formula; symmetry; system; method; remark; result
bare Mo(110); -; "reaction [C2H3O]* + Hf(NMe2)4 → NMe2* + [C2H3O]Hf(NMe2)3* (Hf(NMe2)4 = tetrakis(dimethylamido)hafnium) at a full inhibitor layer of acetic acid (bound by AcOH → C2H3O* + O* + ½ H2; 3.9 per nm²), 1.54 nm² cell, gas at 10 Pa"; transition-state theory on rev-vdW-DF2//r2SCAN+rVV10; "not checked against measurements; the product can fall back, so it assumes a further step that takes 1 s; with estimated vibrations"; "log10 of the net rate per site in s⁻¹, ignoring competing reactions (150 °C) -14.8; log10 of the net rate per site in s⁻¹, ignoring competing reactions (250 °C) -15.7; log10 of the net rate per site in s⁻¹, ignoring competing reactions (350 °C) -16.2"
orthorhombic Pca2_1 ZrO₂ with Al and Sc on 3.12% and 3.12% of the cation sites and compensating V_O on 1.56% of the O sites; -; zero external stress, random alloy modelled by one Zr₃₀AlScO₆₃ SQS; HSE06; not checked against measurements; mean optical permittivity 4.61
bare W(110) surface; -; tris(cyclopentadienyl)lanthanum adsorbed, 1.13 nm² surface unit cell; optB88-vdW//r2SCAN+rVV10; "not checked against measurements; crowded by its periodic images; the adsorbed molecule has a nearly broken bond"; molecular adsorption energy (negative if bound) -2.92 eV
amorphous indium gallium zinc oxide with an atomic ratio of In:Ga:Zn = 4:2:3; -; "In atom (bonded to 6 O; 2.81 Å from the defect) at interstitial H (charge -1; as a hydroxyl; nearest metals Zn at 2.3 Å, Zn at 2.5 Å, Zn at 2.7 Å, In at 2.7 Å and In at 2.8 Å)"; LAK on r2SCAN geometries; "such values missed their lab check, which had only other elements; a learned potential made the glass; it may ionize in a larger cell; metals trap two of the electrons, and in HSE06 such forms are almost never as stable as charge +1"; quadrupole coupling C_Q of ¹¹⁵In 188 MHz
transition state for conversion of BBr₃ and HCl into BBr₂Cl and HBr by homogeneous vapor-phase protonolysis; -; on the singlet potential energy surface; ωB97X-D3(BJ); -; "magnitude of the imaginary frequency 914 cm-1; total Hirshfeld charge on the first reactant's atoms -0.13 e"
gas-phase dissociation WCp(CO)2(NO) → W(CO)2(NO) + Cp; -; -; B2GP-PLYP-D3(BJ)//ωB97X-D3(BJ); "not checked against measurements; spin-contaminated"; bond dissociation energy at 0 K 6.21 eV
OH-terminated α-cristobalite SiO₂(101) bearing 4.9 single Si–OH groups per square nanometer; -; "surface O atom (bonded to Si, and to Si of the adsorbate; 0.4 Å below the adsorbate-free surface's top heavy atom) beside the adsorbed product of the step O-SiCl3* + NH3 → O-SiCl2(NH2)* + HCl (earlier: SiCl4 binds at O-H and loses Cl as HCl), surface coverage 0.61 nm⁻²"; r2SCAN ΔSCF on r2SCAN+rVV10 geometries; "its lab check passed, but had no case like this; the product may have lower forms"; "core-level O 1s binding energy (from the vacuum level of the adsorbate-free surface, calibrated to one measured line) 538.25 eV; core-level O 1s binding-energy shift (relative to the substrate's own line) 0.28 eV; initial-state part of the O 1s shift (relative to the substrate's own line) 0.30 eV; final-state (screening) part of the O 1s shift (relative to the substrate's own line) -0.02 eV"
gaseous BiH2⁺; -; singlet, cation of: bismuth dihydride; ωB97X-D3(BJ); -; "Bi-H distance (center to ligand) 1.771 Å; H-Bi-H angle 90 degrees"
InAs (F-43m) with Bi replacing 3.12% of the As atoms (5.6×10²⁰ cm⁻³); -; without spin-orbit coupling, r2SCAN+rVV10 cell size and shape kept as before doping, periodically spaced neutral dopants; LAK on r2SCAN geometries; not checked against measurements; "band velocity relative to the undoped band's (corrected for the array's band folding, conduction band, at the level that one electron per dopant would reach) 1.01; spectral weight kept by the unfolded band (conduction band, at the level that one electron per dopant would reach) 97 %; share of the band on Bi (conduction band, at the level that one electron per dopant would reach) 1.2 %; share of the band on the replaced atom before doping (conduction band, at the level that one electron per dopant would reach) 1.2 %"
gas-phase dissociative attachment (e + Ga(OH)₃ → OH + Ga(OH)₂⁻); -; -; B2GP-PLYP-D3(BJ)//ωB97X-D3(BJ); not checked against measurements; thermochemical threshold energy at 0 K 2.33 eV
fcc rhodium (111) junction containing 7.1 boron atoms per square nanometre at the interface; -; layers listed bottom-up, with close-packed rows aligned and the two leads in twin orientation; r²SCAN; an idealized interface; net Bader charge per area of the B 2.1 e/nm²
elementary step CH₃CH₂CH₂CH₃* → CH₃CH₂CH₂CH₂* + H* at the N/Ti-terminated (100) surface of TiN; -; -; harmonic transition-state theory on optB88-vdW//rev-vdW-DF2; the same calculation in rev-vdW-DF2 missed its lab check on barriers; "log10 of the forward rate constant in s⁻¹ (200 °C) -3.7; log10 of the forward rate constant in s⁻¹ (300 °C) -1.0; log10 of the forward rate constant in s⁻¹ (400 °C) 0.8; log10 of the backward rate constant in s⁻¹ (300 °C, per site at unit coverages) 7.3; log10 of the reaction probability per collision from the gas (300 °C) -12.1"
the aqueous cleavage of the Si-O bond of Si(OH)3-OB(OH)2 (a cluster model of borosilicate glass) by HF; -; 3 further explicit waters, etchant at 1 mol/L, an alternative to the lowest path found, associative path; DLPNO-CCSD(T)/CBS//B3LYP-D4 plus ωB97M-V/SMD solvation; this method missed its lab check; Gibbs energy barrier at 25 °C (largest rise from the reactants or any minimum reached first) 77.6 kJ/mol
glassy InGaZnO₄; -; O atom (neighbours Ga at 1.85 Å (which has 4 O), Ga at 1.95 Å (5 O), Ga at 2.14 Å (6 O), In at 2.17 Å (6 O)), pristine structure from quench run 5, 1 eV line broadening, absolute energy scale set by the measured peak of ZnO; r2SCAN with a full core hole; "not checked against measurements; a learned potential made the glass"; "peak cross-section of the O K-edge absorption (1st of 3 peaks) 1.22 Mb; peak cross-section of the O K-edge absorption (2nd of 3 peaks) 0.99 Mb; peak cross-section of the O K-edge absorption (3rd of 3 peaks) 0.76 Mb"
β-Si3N4; P63/m; Au on Si's site; DD-RSH-CAM; -; "distance from the Au atom to its nearest neighbour, N (charge +3) 1.95 Å; displacement of the Au atom from the lattice site (charge +3) 0.48 Å; distance from the Au atom to its nearest neighbour, N (charge +1) 1.94 Å; displacement of the Au atom from the lattice site (charge +1) 0.36 Å; distance from the Au atom to its nearest neighbour, N (charge 0) 1.95 Å; displacement of the Au atom from the lattice site (charge 0) 0.16 Å"
cubic In₄AsP₃; P4̄3m; interstitial C, atomically ordered alloy; r2SCAN+rVV10; -; "distance from the C atom to its nearest neighbour, P (charge +2) 1.59 Å; distance from the C atom to its nearest neighbour, P (charge +1) 1.65 Å; distance from the C atom to its nearest neighbour, P (charge 0) 1.69 Å"
electron-impact cracking of IrCl(PF₃)₂ gas to Ir(PF₃)₂⁺ + Cl + 2e⁻; -; -; r2SCAN-D4//ωB97X-D3(BJ); not checked against measurements; thermochemical threshold energy at 0 K 12.13 eV
SiC (polytype 3C, space group F-43m, dopant N, C-site dopant occupancy 3.12%, concentration 1.5×10²¹ cm⁻³); -; periodic dopants in charge state q = 0, undoped lattice parameters from r2SCAN, w/o SOC; r²SCAN; the same calculation in HSE06 missed its lab check; "computed change in the band gap (undoped host with as many electrons in jellium) -0.013 eV; optical effective mass (undoped host with as many electrons in jellium) 0.371 m_e; unscreened plasma energy (undoped host with as many electrons in jellium) 2.37 eV"
substitutional N on one Si site 0.6 Å below the Si-terminated C54-TiSi₂(111) surface; -; nitrogen atom shifts off its nominal site on relaxing, crystal axes a < b < c; RPBE on rescaled rev-vdW-DF2 geometries; "the same calculation in rev-vdW-DF2 missed its lab check on pure metals; the clean surface is partly reconstructed; metastable, as a structure with a displaced host atom lies lower; reference state: metastable, as a structure with a displaced host atom lies lower"; segregation energy (from the like site 4.4 Å deep, negative if this site is favored) -1.85 eV
orthorhombic TiSi; Pnma; Ti self-interstitial, Ti–Ti dumbbell centered on the Ti lattice site, lowest-energy dumbbell identified; r2SCAN + dilute-defect thermodynamics; "not checked against measurements; uses lower magnetic states in which it wasn't relaxed"; "effective (Arrhenius) formation energy at 300 °C (stoichiometric crystal) 6.12 eV; effective (Arrhenius) formation energy at 300 °C (0.2 at.% excess Si) 7.97 eV; effective (Arrhenius) formation energy at 300 °C (0.2 at.% excess Ti) 4.43 eV"
the reaction CH3C(CH3)NH* → CH3C(CH3)N* + H* on Co/Si-terminated CoSi(100); -; -; harmonic transition-state theory on optB88-vdW//rev-vdW-DF2; the same calculation in rev-vdW-DF2 missed its lab check on barriers; "log10 of the forward rate constant in s⁻¹ (200 °C) 4.1; log10 of the forward rate constant in s⁻¹ (300 °C) 5.9; log10 of the forward rate constant in s⁻¹ (400 °C) 7.2; log10 of the backward rate constant in s⁻¹ (300 °C, per site at unit coverages) 4.0; log10 of the reaction probability per collision from the gas (300 °C) 0.0"
SiO₂/Si(001) interface (model 2); -; Si dangling bond (backed by three Si, a model of the Pb1 centre) near the interface, 1.1 Å into the Si from interface 2, total charge -1, reaction: Si-H → H in one of that atom's back bonds; HISS; "one path at one site in one model; the bonds that change differ from those named; the same calculation in HSE06 missed its lab check"; energy of the final state relative to the neutral passivated site alone and an electron at the conduction edge of Si 1.88 eV
rutile TiO₂; -; Fe on the Ti site, charge +1, spin 3/2, about C2v symmetry, nucleus: O with 2 Ti at 1.91 Å and 1 Fe at 2.04 Å, 2.04 Å from the atom with the most spin; PBEsol on HSE06 geometries; "this charge is never the stable one; the ground state is unsure"; "isotropic ¹⁷O hyperfine coupling a 0.05 MHz; axial ¹⁷O hyperfine coupling b (A∥ = a + 2b) 0.48 MHz; quadrupole coupling eQVzz/h of ¹⁷O -3.77 MHz; net spin on the atom (in its Voronoi cell) -0.008 electrons"
amorphous In-Ga-Zn oxide (In:Ga:Zn = 1:1:4); -; "O atom (bonded to 1 In, 1 Ga and 1 Zn; 2.98 Å from the defect) at an O vacancy holding one H (charge -1; as H on metal; the missing O was bonded to 1 Ga and 2 Zn; nearest metals Ga at 1.9 Å, Zn at 2.0 Å, Zn at 2.5 Å, Zn at 3.5 Å and Zn at 3.6 Å)"; r²SCAN; "not checked against measurements; a learned potential made the glass; metals trap two of the electrons, and in HSE06 such forms are almost never as stable as charge +1; includes a lasting rearrangement of the glass; without the cell's charged background, about 0.2 eV higher per unit of positive charge; with the core hole its sign may differ"; "initial-state O 1s binding-energy shift (relative to its element's mean in the defect-free film) -0.03 eV; initial-state O 1s binding-energy shift (relative to the same atom without the defect) 0.35 eV"
bare NiSi (010) substrate (Pnma axes, b < a, c); -; "Zn atom (in C2H5Zn; bonded to C, and to 2 Si and 2 Ni of the surface) of reacted ZnEt2 (split into C2H5Zn (on Ni and Si) and C2H5 (on Si)), surface coverage 0.44 nm⁻²"; RPBE ΔSCF on r2SCAN+rVV10 geometries; "not checked against measurements; the thin slab distorts; the surface is metastable, as it has a lower form; other products may be lower"; core-level Zn 2p3/2 binding-energy shift (relative to Zn bonded to 2 C in gaseous ZnEt2, after adding the adsorbate-free surface's work function) -2.49 eV
solid In(C5H10NOS)3 (C5H10NOS has SMILES CCN(CC)C(=O)[S-]); -; molecular solid, space group: P1̄, formula units per primitive cell: 2; r2SCAN+rVV10//rev-vdW-DF2; "the same calculation in rev-vdW-DF2 missed its lab check on differences between like compounds; melting and decomposition are ignored; a very soft mode may overstate the entropy and pressure"; "log10 of the vapor pressure in Pa (25 °C) -11.1; log10 of the vapor pressure in Pa (175 °C) -0.2; log10 of the vapor pressure in Pa (225 °C) 1.9; log10 of the vapor pressure in Pa (275 °C) 3.7; sublimation temperature at a vapor pressure of 1 Torr 504 K"
gas-phase conversion of MoOCl₄ to MoO(NH₂NH)Cl₃ via protonolysis by N₂H₄ with release of HCl; -; -; PW6B95-D3(BJ)//ωB97X-D3(BJ); the same calculation in ωB97M-V missed its lab check on transition metals' reaction enthalpies; reaction enthalpy at 298 K -53.9 kJ/mol
isolated Cu adatom on 2 ML of pseudomorphic Al on Ru(0001); -; -; GGA-PBEsol; "the same calculation in r2SCAN+rVV10 missed its lab check on metal adatoms; the adatom is metastable, as it's lower once it enters or rearranges the surface; the added element's arrangement is assumed"; adsorption energy from the free atom (negative if bound) -2.765 eV
C₂H₂_ad → 2 CH_ad on Al/Rh-terminated RhAl(110); -; -; r2SCAN+rVV10//rev-vdW-DF2; not checked against measurements; reaction energy (each species adsorbed separately) 1.43 eV
cubic InPdLi₂; F4̄3m; -; RPBE; not checked against measurements; "ballistic conductance per area (across the (001) plane) 0.810 ×10¹⁵ S/m²; ballistic conductance per area (across the (110) plane) 0.772 ×10¹⁵ S/m²; ballistic conductance per area (across the (111) plane) 0.796 ×10¹⁵ S/m²; ballistic conductance per area (mean over all planes) 0.791 ×10¹⁵ S/m²"
gas-phase abstraction Pt(MeCp)(CH3)3 + OH → Pt(cyclo[C(CH2)CHCHCHCH])(CH3)3 + H2O; -; -; PW6B95-D3(BJ)//ωB97X-D3(BJ); the same calculation in ωB97M-V missed its lab check on activation energies; activation enthalpy at 298 K (from separated reactants, doublet path) -14.9 kJ/mol
Al₃Sc(111)/SiO₂(0001) coincidence interface (α-quartz, O-terminated), S on Al site; -; substituting at the Al site of greatest compression, areal density one solute per 0.87 nm², 3:4 cell matching, rotation angle 30°, SiO₂ in-plane strains of 1.7% and 1.7%; r²SCAN; "not checked against measurements; an idealized interface, with no sites tried inside the SiO2; the partner has distorted; a lower structure may exist; the solute relaxes over 1 Å off that site"; segregation energy from a substitutional site in bulk Al3Sc (negative if bound) -2.82 eV